Computed values

- Al4AsPSb2 (space group Pm): HSE theoretical band gap 1.1 eV
- SeSn₂Te (space group P2₁/m), ultrathin sheet, thickness of 2 layers: optB86b-vdW theoretical band gap 0.8 eV
- AlGa₃P₃Sb (space group Pmm2): PW91 theoretical band gap 0.5 eV
- rock-salt BrRb(0 0 1) slab (space group Fm3̄m), thickness t = 6.8 Å: LDA theoretical band gap 4.7 eV; vs experiment: bulk BrRb (Fm-3m): band gap = 7.7 eV (single crystal)
- BrCl₄Cs₂ITi (space group I4mm): GGA-PBE theoretical band gap 1.1 eV
- STeW (space group R3m), ultrathin sheet, thickness of 3 layers: PBE+D3(BJ) theoretical band gap 0.0 eV
- AlAs₂Ga₂N(1 0 0) slab (space group I4̄m2), thickness t = 3.7 Å: GGA-PBEsol theoretical band gap 0.4 eV
- AgIO₄(1 1 0) slab (space group I4̄2m), thickness t = 7.4 Å: HSE06@PBE theoretical band gap 2.2 eV; vs experiment: bulk AgIO4 (I41/a): optical gap = 1.69 eV (powder, direct, UV-vis diffuse reflectance)
- InN₃ScY (space group P3m1): PBE0 theoretical band gap 2.9 eV
- Al7GaTe3Se3S2 (space group Pm): r²SCAN theoretical band gap 1.4 eV
- GeHfO₄ (space group I4₁/a): r²SCAN theoretical band gap 4.6 eV
- chalcopyrite AgInS₂(1 1 0) slab, thickness t = 6.2 Å: HSE06@PBE theoretical band gap 2.5 eV; vs experiment: bulk AgInS2 (chalcopyrite, I-42d): band gap = 1.87 eV (300 K)
- AlKO₆Ti₂(1 1 0) slab (space group Amm2), thickness t = 6.4 Å: GGA-PBEsol theoretical band gap 0.6 eV
- PtS₄Sn (space group P2/m), ultrathin sheet, thickness of 2 layers: LDA theoretical band gap 1.1 eV
- AlN (space group Fm3̄m): PBE0@PBE theoretical band gap 6.7 eV; vs experiment: AlN (hexagonal, P63mc): band gap = 6.28 eV (0 K)
- Bi₂CaO₆ (space group Pmn2₁): mBJ theoretical band gap 1.0 eV